Ta2ZrHfSe8, ultrathin sheet by LDA (remark: doubtful: it includes the strain energy of another functional's geometry) -> mixing energy relative to isostructural HfTaSe4 and ZrTaSe4 sheets 0.038 meV per atom